Formula; Symmetry; Case; Theory; Remark; Result
amorphous indium gallium zinc oxide with an atomic ratio of In:Ga:Zn = 4:1:1; -; "Ga atom (bonded to 4 O; to 5 O without the defect; 2.31 Å from the defect) at an O vacancy (charge +2; the missing O was bonded to 2 In, 1 Ga and 1 Zn; nearest metals Ga at 2.3 Å, In at 2.3 Å, In at 2.5 Å, Zn at 2.7 Å and In at 3.6 Å)"; HSE06 on r²SCAN geometries; "such values missed their lab check; a learned potential made the glass; includes a lasting rearrangement of the glass"; quadrupole coupling C_Q of ⁷¹Ga -8.5 MHz
Mo(110) slab with a p(2×1) array of O adatoms in threefold-coordinated hollows (½ monolayer); -; C atom (bonded to 2 H, C and Zn) of intact adsorbed ZnEt2, coverage 0.89 per nm²; RPBE ΔSCF on r²SCAN+rVV10 geometries; "not checked against measurements; at best metastable, as a reacted form is lower"; core-level C 1s binding-energy shift (relative to C bonded to 2 H, C and Zn in gaseous ZnEt2, after adding the adsorbate-free surface's work function) -1.44 eV
interstitial P in the subsurface of Al/Sc-terminated Al3Sc(111); -; 1.1 P atoms/nm², most stable site up to 2.15 Å deep; RPBE on rescaled rev-vdW-DF2 geometries; "the same calculation in rev-vdW-DF2 missed its lab check on pure metals; a host atom moved far off its site; metastable, as a structure with a displaced host atom lies over 1 eV lower"; "absorption energy (P taken from gaseous PH3 minus 3/2 H2, negative if exothermic) 0.56 eV; energy relative to P on the surface 1.59 eV"
clean Ru(0001); -; Ga atom (bonded to 3 C, and to 3 Ru of the surface) of intact adsorbed GaEt3, coverage 0.99 per nm²; r²SCAN+rVV10; at best metastable, as a reacted form is lower; "bond length Ga-C 2.03 Å; bond length Ga-Ru (to the surface) 2.60 Å; height above the adsorbate-free surface's top heavy atom 2.1 Å"
HfO2(-111) (monoclinic, hydroxylated, 2.3 terminal OH nm⁻² + 2.3 bridging OH nm⁻²); -; "surface Hf atom (bonded to 6 O, and to N of the adsorbate; 1.7 Å below the adsorbate-free surface's top heavy atom; one of 2 alike) beside the adsorbed product of the step O-Hf(NEtMe)3* → O-Hf(NEtMe)(NMeCHMe)* + HNEtMe (earlier: Hf(NEtMe)4 binds at O-H and loses NEtMe as HNEtMe), coverage 0.76 per nm²"; r²SCAN on r²SCAN+rVV10 geometries; the product may have lower forms; "Bader charge of Hf (ground state) 2.63 e; range of the initial-state Hf 4f7/2 shifts over the like atoms (highest less lowest) 0.23 eV"
tetragonal NiRhAs; P4/nmm; r2SCAN structure; HSE06 + Boltzmann transport with a constant mean free path; not checked against measurements; "transverse orbital magnetoresistance Δρ/ρ (averaged over three axes, with field times mean free path at 100 T nm) 1.2 %; transverse orbital magnetoresistance Δρ/ρ (averaged over three axes, with field times mean free path at 1000 T nm) 42 %; longitudinal orbital magnetoresistance Δρ/ρ (averaged over three axes, with field times mean free path at 100 T nm) 1.3 %; longitudinal orbital magnetoresistance Δρ/ρ (averaged over three axes, with field times mean free path at 1000 T nm) 27 %"
Pt(MeCp)Me3 adsorbed on bare α-Al2O3(0001); -; coverage 0.73 per nm², intact; r²SCAN+rVV10; -; "shortest bond from adsorbate C to surface Al 2.20 Å; largest change in Pt-C bond length on adsorption 0.059 Å; largest change in C-C bond length on adsorption 0.027 Å"
low-density amorphous structure of InGaZnO4 at 5.53 grams per cubic centimetre; -; Zn atom (bonded to 4 O at 1.95 to 2.00 Å), defect-free, quenched sample 1; DFT (r2SCAN); "such values missed their lab check; a learned potential made the glass"; "quadrupole coupling C_Q of ⁶⁷Zn -15.7 MHz; field-gradient asymmetry η 0.57"
clean Cu(100); -; ordered monolayer of the phosphonic acid C18H39O3P (R-PO(OH)2 → RPO3H* + ½ H2, R = octadecyl), 5.26 molecules per nm², 2 per cell; optB88-vdW on rev-vdW-DF2 geometries; "this kind of calculation missed its lab check; such changes were mostly too negative; noisy by about 0.05 eV; a proton has passed between the heads, so the equation gives their average form"; change in work function on coating -0.85 eV
vacuum-separated Hf0.5Zr0.5O2 (201) slab containing 8 cation planes and constructed from the antipolar orthorhombic structure (space group Pbca); -; indexed on a 10.0 × 5.2 × 5.1 Å cell, Hf and Zr in alternate planes, bare; r²SCAN+rVV10; not checked against measurements; "effective coordination number in cation layer 1 (counted from the surface, mean of both faces) 4.8; effective coordination number in cation layer 2 (counted from the surface, mean of both faces) 6.5; effective coordination number in cation layer 3 (counted from the surface, mean of both faces) 6.9; effective coordination number in cation layer 4 (counted from the surface, mean of both faces) 6.8"
gas-phase reaction SbH2(NHMe) → SbH3 + HN=CH2; -; -; ωB97M(2)//PBE0-D3(BJ); not checked against measurements; reaction enthalpy at 298 K 87.7 kJ/mol
(-111)-oriented monoclinic ZrO2 after surface hydroxylation (4.5 × 10¹⁴ OH/cm² in bridging sites); -; "C atom (in C9H24N3Zr; bonded to 2 H, N and C; one of 3 alike) of the adsorbed product of the step O-H* + Zr(NEtMe)4 → O-Zr(NEtMe)3* + HNEtMe, coverage 0.75 per nm²"; HSE06 ΔSCF on r²SCAN+rVV10 geometries; "its lab check passed, but had no case like this; the product may have lower forms"; core-level C 1s binding energy (from the vacuum level of the adsorbate-free surface, calibrated to one measured line) 290.22 eV
aqueous [Al(HP2O7)(OH)(H2O)3]⁻; -; "octahedral, singlet, ligand bound by 2 phosphoryl O, protonated at phosphoryl O; ligand, in any protonation state: pyrophosphate"; B3LYP-D4/C-PCM with no outer waters; -; highest harmonic wavenumber 3832 cm-1
Ruddlesden-Popper Ca4Hf3O10; -; stress-free, space group P21/c, the ideal Ruddlesden-Popper cell's axes a ≤ b, single domain at 0 K and fixed strain; DFT-PBEsol; the Ruddlesden-Popper cell can't hold tilts that may lower it; "static permittivity along a 23.6; static permittivity along b 23.6; static permittivity along c 21.9"
hexagonal vanadium disilicide (VSi2); P6222; vacancy-mediated V self-diffusion jump, 3.09 Å jump with fractional vector 0.5, 0, -0.33; RPBE; "not checked against measurements; not relaxed in its magnetic state"; energy barrier 4.53 eV
tetragonal tungsten disilicide (WSi2); I4/mmm; Ni diffusion by exchange with a vacancy, on Si's site, paired with a vacancy of Si; PBEsol on r²SCAN geometries; "not checked against measurements; may not be converged with the cell's size; a lower, disordered structure isn't counted"; solute-vacancy binding energy (positive if they attract) -0.38 eV
uncovered TiN(100) vs. amorphous Si3N4 functionalized with NH2 at 4.3/nm² and NH at 4.3/nm²; -; initial uptake of ZrCl4 with no inhibitor, precursor at 10 Pa; transition-state theory on optB88-vdW//r²SCAN+rVV10 (no better than guessing on published processes); "r2SCAN+rVV10 missed its lab check on sticking probabilities; first steps on ideal surfaces, not a film's selectivity; one patch of a glass that a learned potential made; the slab has a lower form; this approach missed its lab check on selectivity; uptake on Si3N4 may be too high; uptake on TiN(100) may be too high"; "log10 of the uptake rate on TiN(100) over that on Si3N4 (150 °C) 0.0; log10 of the uptake rate on TiN(100) over that on Si3N4 (250 °C) 0.0; log10 of the uptake rate on TiN(100) over that on Si3N4 (350 °C) 0.0"
rutile tin dioxide; -; F–vacancy complex (FO–VSn), charge -2, spin 1/2, about C1 symmetry, nucleus: F with 2 Sn at 2.05 to 2.07 Å, part of the defect, 4.54 Å from the atom with the most spin; hybrid DFT (HSE06); in a test radical the isotropic part was over 25% off the all-electron value; "isotropic ¹⁹F hyperfine coupling a -0.15 MHz; axial ¹⁹F hyperfine coupling b (A∥ = a + 2b) 0.79 MHz"
Nb at the coincidence interface of Mo(110) with N-terminated TiN(111); -; one solute atom per 0.98 nm², matched at 14:13 surface cells, rotated by 0.8°, TiN strained by 0.2% and -2.7%; RPBE; "the same calculation in r2SCAN missed its lab check; an idealized interface, with no sites tried inside the TiN; the fracture surfaces are metastable"; Rice-Wang change in the work of separation per solute atom (negative if embrittling) (solute on the Mo fracture surface) 0.44 eV
an isolated pair of neutral K and In atoms; -; lowest electronic state found, head-on collision, by centre-of-mass energy; scalar-relativistic CCSD(T); not checked against measurements; "distance of closest approach (at 1 eV) 2.444 Å; distance of closest approach (at 3 eV) 2.134 Å; distance of closest approach (at 10 eV) 1.763 Å; distance of closest approach (at 30 eV) 1.438 Å; distance of closest approach (at 100 eV) 1.103 Å; distance of closest approach (at 300 eV) 0.832 Å"
gas-phase dissociative electron attachment e⁻ + InMe2(NHMe) → InMe(NHMe) + CH3⁻; -; -; B2GP-PLYP-D3(BJ)//ωB97X-D3(BJ); not checked against measurements; thermochemical threshold energy at 0 K 2.69 eV
Nb-doped ZnO (P63mc, 6.25% of Zn sites substituted, 2.6×10²¹ cm⁻³); -; periodic array of neutral dopants, at the undoped r2SCAN lattice; DFT (r2SCAN); not checked against measurements; "mean linear lattice strain if the cell were freed 0.755 %; lattice strain along c if the cell were freed -0.636 %; lattice strain perpendicular to c if the cell were freed 1.450 %; linear lattice strain per dopant density 2.85 Å³; calculated change in the band gap from the dopants' lattice strain alone -0.008 eV"
gaseous IrH(PF3)4; -; 10 Pa in 100 Pa of N2; unimolecular rate theory on r²SCAN-D4//PBE0-D3(BJ); the same calculation in ωB97M-V missed its lab check on main-group rates; "log10 of an upper bound on the total one-step unimolecular decomposition rate in s⁻¹ (100 °C) -4.4; log10 of an upper bound on the total one-step unimolecular decomposition rate in s⁻¹ (200 °C) 0.8; log10 of an upper bound on the total one-step unimolecular decomposition rate in s⁻¹ (300 °C) 4.3; log10 of an upper bound on the total one-step unimolecular decomposition rate in s⁻¹ (400 °C) 6.2; temperature at which an upper bound on the total one-step unimolecular decomposition rate reaches 0.01 s⁻¹ 140 °C"
rutile TiO2; P42/mnm; Cu on Ti's site, charge -1, spin 1, about D2h symmetry, nucleus: Ti with 6 O at 1.92 to 2.04 Å, 3.52 Å from the atom with the most spin, mean of 4 alike; DD-PBE0 on HSE06 geometries; -; net spin on the atom (in its Voronoi cell) 0.003 electrons
reaction Cu(P(CH3)3)(acac)(g) + 3 Al(C2H5)3(g) → CuAl2(s) + Al(C2H5)2(acac)(g) + P(CH3)3(g) + 7 C2H4(g) + 7/2 H2(g); -; acac: acetylacetonate; ωB97M-V with measured sublimation enthalpies and rev-vdW-DF2's formation energy of the solid; this method missed its lab check; reaction enthalpy at 298 K 2.98 eV
zinc-blende gallium phosphide; -; vacancy–vacancy complex (VGa–VP), charge -3, spin 1/2, about Cs symmetry, nucleus: Ga with 4 P at 2.35 to 2.37 Å, 3.98 Å from the atom with the most spin; PBEsol on HSE06 geometries; the isotropic part lacks core polarization; "isotropic ⁶⁹Ga hyperfine coupling a 137 MHz; axial ⁶⁹Ga hyperfine coupling b (A∥ = a + 2b) 5.00 MHz"
reaction CH3CHC* + O* → CH2CHC* + OH* on the Co(0001) surface; -; -; harmonic transition-state theory on RPBE//rev-vdW-DF2; -; "log10 of the forward rate constant in s⁻¹ (200 °C, per site at unit coverages) 2.0; log10 of the forward rate constant in s⁻¹ (300 °C, per site at unit coverages) 3.8; log10 of the forward rate constant in s⁻¹ (400 °C, per site at unit coverages) 5.1; log10 of the backward rate constant in s⁻¹ (300 °C, per site at unit coverages) 9.1"
excess Sn atom in non-crystalline Al2O3; -; charge +2, Fermi level at mid-gap, mean over cells' lowest sites; r²SCAN+rVV10 on r²SCAN geometries; "not checked against measurements; a learned potential made the glass"; "solution energy (against bulk Sn) 1.00 eV; solution energy (against a free Sn atom) -2.38 eV"
a-GaZnO (Ga:Zn = 1:2); -; O atom (bonded to 1 Ga and 3 Zn at 1.84 to 2.10 Å), defect-free, quenched sample 1; HSE06 on r²SCAN geometries; "such values missed their lab check; a learned potential made the glass"; quadrupole coupling C_Q of ¹⁷O -2.16 MHz
the gas-phase reaction MoH6 → MoH5 + H; -; -; PBE0-D3(BJ); not checked against measurements; "bond dissociation enthalpy at 298 K 249.1 kJ/mol; reaction entropy at 298 K and 1 bar 130 J/(mol K)"
zinc-blende Si0.5Ge0.5; -; interstitial B (B_i), an ordered alloy, charge +1, C3v symmetry, local vibrational mode: the 2nd highest of 3 found about its light atoms, mostly of atoms other than the defect's B, in a phonon gap; RPBE at r²SCAN's lattice; "its lab check passed, but had no case like this; the structure may be metastable in r2SCAN; further local modes may be missing"; harmonic wavenumber (64-site cell, one k-point) 269 cm-1
amorphous SiO2 surface at a coverage of 4.1 OH per nm²; -; "Br atom (bonded to Hf; accepting an H bond from O; one of 4 alike) of intact adsorbed HfBr4, coverage 0.69 per nm²"; r²SCAN on r²SCAN+rVV10 geometries; "one small patch, and a learned potential made the glass; the surface is metastable, as it has a lower form"; "Bader charge of Br (ground state) -0.62 e; Bader charge of Br (with the core hole, counting its charge) 0.08 e; adsorbate's gain of Bader electrons with the core hole (which overstates the charge transfer) 0.11; range of the initial-state Br 3d5/2 shifts over the like atoms (highest less lowest) 0.11 eV"